- Mg5Zn2O7 (space group R-3m, rhombohedral): PBEsol (remark: without LO-TO splitting) ω_max(Γ) 664 cm-1
- MgCdHgSe3 (space group P3m1, trigonal), +1.6% biaxial strain in (11-20), no Poisson relaxation: r2SCAN average nearest-neighbor distance 2.649 angstrom, smallest first-neighbour distance of cadmium 2.676 angstrom, d_max from Cd to its first coordination shell 2.687 angstrom
- MgGa3 (space group Pm-3m), on the lattice of LuGa3: MACE-MPA-0 (machine-learned potential) longitudinal sound velocity vl (polycrystalline) 3.452 km/s, transverse wave speed cT in a polycrystalline solid 1.450 km/s, elastic Debye temperature θD 184.2 K
- Ti2HfC3 (space group I4/mmm, tetragonal): PBE mean atomic volume 11.1 Å^3/atom